optB88-vdW predicts that NbP (space group I4₁md) has a lowest zone-center optical phonon frequency (negative if imaginary) of 173.8 cm-1.
PET-MAD-S 1.6 (machine-learned potential) predicts that ordered ZrSi₀.₅Ge₀.₅ (space group Pmmm) (constrained to the Ti₂SiGe lattice) has a lowest zone-center optical phonon frequency (negative if imaginary) of 110.2 cm-1.